DFT results

We ran r²SCAN with HSE06's shift on a-Ge32Sb15Te25Se28 (remark: a learned potential made the glass; this method failed a lab check: Tauc gap, between like materials) and found that its calculated Tauc gap is 0.622 eV.
We ran r²SCAN with HSE06's shift on amorphous Hf36Si26Nb23Y15 oxide (remark: a learned potential made the glass) and found that its calculated Tauc gap is 4.69 eV and its refractive index at 633 nm is 1.960.
When amorphous Ge15Se77Te8 is calculated with r²SCAN with HSE06's shift (remark: a learned potential made the glass; this method failed a lab check: Tauc gap, between like materials), the calculated Tauc gap is 1.42 eV.
When amorphous Pb10Te90 oxide is calculated with r²SCAN with HSE06's shift (remark: a learned potential made the glass), the calculated Tauc gap is 3.56 eV and the refractive index at 633 nm is 2.217.
We ran r²SCAN with HSE06's shift on a-Ge29As8Se28S35 (remark: a learned potential made the glass; this method failed a lab check: Tauc gap, between like materials) and found that its calculated Tauc gap is 1.93 eV.
We ran r²SCAN with HSE06's shift on a-Ge32Se32S36 (remark: a learned potential made the glass; this method failed a lab check: Tauc gap, between like materials) and found that its calculated Tauc gap is 1.88 eV.
When amorphous 75.3SiO2·13.5Na2O·4.1P2O5·7.1BaO is calculated with r²SCAN with HSE06's shift (remark: a learned potential made the glass), the calculated Tauc gap is 6.50 eV and the refractive index at 633 nm is 1.502.
When amorphous 70.4Al2O3·14.8La2O3·14.8TiO2 is calculated with r²SCAN with HSE06's shift (remark: a learned potential made the glass), the calculated Tauc gap is 4.51 eV and the refractive index at 633 nm is 1.811.
When amorphous 80.2HfO2·12.6Al2O3·7.2Ta2O5 is calculated with r²SCAN with HSE06's shift (remark: a learned potential made the glass), the calculated Tauc gap is 5.10 eV and the refractive index at 633 nm is 2.046.
When a-Si0.79B0.21O1.09N0.537 is calculated with r²SCAN with HSE06's shift (remark: a learned potential made the glass), the calculated Tauc gap is 5.32 eV and the refractive index at 633 nm is 1.640.
When amorphous Si57Ca17B14Mg12 oxide is calculated with r²SCAN with HSE06's shift (remark: a learned potential made the glass), the calculated Tauc gap is 6.79 eV and the refractive index at 633 nm is 1.554.
When amorphous Ta59Lu22Si19 oxide is calculated with r²SCAN with HSE06's shift (remark: a learned potential made the glass), the calculated Tauc gap is 4.85 eV and the refractive index at 633 nm is 1.937.
We ran r²SCAN with HSE06's shift on amorphous 47La2O3·28.8HfO2·19.7MgO·4.5Al2O3 (remark: a learned potential made the glass) and found that its calculated Tauc gap is 5.24 eV and its refractive index at 633 nm is 2.023.
We ran r²SCAN with HSE06's shift on a-HfO2 (remark: a learned potential made the glass) and found that its calculated Tauc gap is 5.35 eV and its refractive index at 633 nm is 2.107.
When a-Ge43As20Te19Se18 is calculated with r²SCAN with HSE06's shift (remark: a learned potential made the glass; this method failed a lab check: Tauc gap, between like materials), the calculated Tauc gap is 0.563 eV.
We ran r²SCAN with HSE06's shift on a-In19As27Se54 (remark: a learned potential made the glass; this method failed a lab check: Tauc gap, between like materials) and found that its calculated Tauc gap is 1.41 eV.
When amorphous Ge21As9Se61Te9 is calculated with r²SCAN with HSE06's shift (remark: a learned potential made the glass; this method failed a lab check: Tauc gap, between like materials), the calculated Tauc gap is 1.52 eV.
When amorphous 70.6HfO2·17.6La2O3·11.8SiO2 is calculated with r²SCAN with HSE06's shift (remark: a learned potential made the glass), the calculated Tauc gap is 5.66 eV and the refractive index at 633 nm is 2.013.
When a-Si0.64Mg0.27Ca0.09O1.133N0.338 is calculated with r²SCAN with HSE06's shift (remark: a learned potential made the glass), the calculated Tauc gap is 5.68 eV and the refractive index at 633 nm is 1.680.
We ran r²SCAN with HSE06's shift on amorphous 62.6Ta2O5·37.4HfO2 (remark: a learned potential made the glass) and found that its calculated Tauc gap is 4.80 eV and its refractive index at 633 nm is 2.097.
When amorphous 71.1SiO2·12.7Na2O·7.8P2O5·8.4GeO2 is calculated with r²SCAN with HSE06's shift (remark: a learned potential made the glass), the calculated Tauc gap is 6.05 eV and the refractive index at 633 nm is 1.481.
When amorphous Ge49Sb18Se33 is calculated with r²SCAN with HSE06's shift (remark: a learned potential made the glass; this method failed a lab check: Tauc gap, between like materials), the calculated Tauc gap is 0.354 eV.
We ran r²SCAN with HSE06's shift on amorphous 33.3Ta2O5·44ZrO2·22.7HfO2 (remark: a learned potential made the glass) and found that its calculated Tauc gap is 4.78 eV and its refractive index at 633 nm is 2.141.
When a-Si0.52Ca0.48O0.874N0.431 is calculated with r²SCAN with HSE06's shift (remark: a learned potential made the glass), the calculated Tauc gap is 5.00 eV and the refractive index at 633 nm is 1.782.